[r²SCAN+rVV10] PtTe2 (P-3m1, No. 164): incompressibility = 57 GPa
[r²SCAN+rVV10] K3Na(SO4)2 (P-3m1, No. 164): incompressibility = 42 GPa
[r²SCAN+rVV10] HfPtSn (F-43m, No. 216): incompressibility = 158 GPa
[DFT-r2SCAN] InSn2S4 (R-3m, No. 166): incompressibility = 33 GPa